Simulation summary

Q: What does r2SCAN+rVV10 give for BaThTe4 (P21)?
A: The E_f is -1.48 eV per atom.

Task: estimate the PBEsol with the coupling to phonons result for thallium monotelluride (TlTe) (Fm-3m).
Answer: Sommerfeld constant γ 4.00 mJ/(mol K²)

Q: What does r²SCAN give for YBi2O4I (P4/mmm)?
A: The ε_inf is 6.00.

Task: estimate the r²SCAN result for Hf3TcNi2Sb3 (I-4m2).
Answer: calculated band-gap energy 0.00 eV

Q: What does r²SCAN give for KCdScTe3 (Cmcm)?
A: The volumetric mass density is 4.85 g/cm^3, the energy relative to competing phases is 45 meV atom⁻¹ and the cohesive energy (E_coh) is 3.26 eV per atom.

Task: estimate the HSE result for potassium tetrahydridoborate (KBH4) (P3m1).
Answer: calculated band-gap energy 7.47 eV

Task: estimate the r2SCAN+rVV10 result for CsP4N7 (Pnma).
Answer: volumetric mass density 4.03 g/cm^3, energy relative to competing phases -26 meV atom⁻¹ and cohesive energy (E_coh) 4.74 eV per atom

Q: What does BEEF-vdW give for TiVSi4 (F222) (compare: mixture)?
A: The DFT formation energy E_form (BEEF-vdW) is -0.485 eV per atom, the σ(ΔEf) over the BEEF-vdW ensemble is 0.255 eV per atom, the ensemble error estimate for the energy with respect to the mixture of competing phases is 15 meV atom⁻¹ and the fraction of ensemble samples in which its formation from the competing phases is energetically favourable is 13 %.

Q: What does anisotropic Eliashberg theory in PBEsol give for Ac2BiTe (R-3m)?
A: The critical temperature within the anisotropic Migdal–Eliashberg formalism is 0.0 K.

Task: estimate the r²SCAN result for NaLi2Sb (Pmm2).
Answer: calculated band-gap energy 0.94 eV

Task: estimate the r²SCAN result for La7Al (P4/mmm).
Answer: volumetric mass density 6.12 g/cm^3, cohesive energy (E_coh) 3.97 eV per atom and density of states at the Fermi energy 1.101 per eV per atom

Task: estimate the r²SCAN result for gadolinium(III) fluoride (GdF3) (Fm-3m).
Answer: average volume per atom 11.0 Å³ per atom

Q: What does r²SCAN give for CsCo2S2 (I4/mmm) (remark: the magnetic order is undecided)?
A: The maximum local moment m_max is 2.22 Bohr magnetons, the saturation magnetization is 0.00 T, the absolute spin polarisation at the Fermi level is 0.0 % and the energetic preference for ferromagnetism over the lowest-lying alternative ordering is 0.0 meV per magnetic atom.

Q: What does phonons alone in PBEsol, at 300 K give for Ca2YbTl2H2 (I4/mmm)?
A: The electron mean free path λ (300 K) is 9.8 nm.

Task: estimate the r²SCAN result for zinc platinocyanide (ZnPt(CN)4) (I-4m2).
Answer: total (electronic + ionic) dielectric constant 3.9

Q: What does r²SCAN give for orthorhombic germanium(II) selenide?
A: The calculated Kane parameter Ep for the transition across the lowest direct bandgap is 0.02 eV.

Q: What does r2SCAN+rVV10 give for K3Sb7 (R3m)?
A: The magnetization M is 0.00 μ_B/atom.

Task: estimate the r²SCAN result for Tl2HfF6 (F-43m).
Answer: volumetric mass density 5.67 g/cm^3, energy relative to competing phases 75 meV atom⁻¹ and cohesive energy (E_coh) 4.86 eV per atom

Q: What does r²SCAN give for zinc-blende beryllium telluride?
A: The bulk modulus B0 is 59 GPa.
As measured, BeTe (F-43m) has a bulk modulus of 66.8 GPa.

Q: What does GGA-PBEsol give for CaPd3Be2 (P6/mmm)?
A: The magnetization M is 0.00 μ_B/atom.

Task: estimate the r2SCAN+rVV10 result for Li4PCl (I41/a).
Answer: E_f -1.17 eV per atom

Task: estimate the r²SCAN result for AgZn2 (Fd-3m).
Answer: magnetization M 0.00 μ_B/atom

Q: What does r2SCAN+D4 give for gallium monoselenide (GaSe) (P-6m2)?
A: The average in-plane electron effective mass is 0.20 mₑ.

Q: What does r2SCAN+rVV10 give for thallium monoselenide (TlSe) (R-3m)?
A: The E_f is -0.23 eV per atom.
Measurements on TlSe (I4/mcm) find a formation enthalpy of -61.3 kJ/mol (298 K).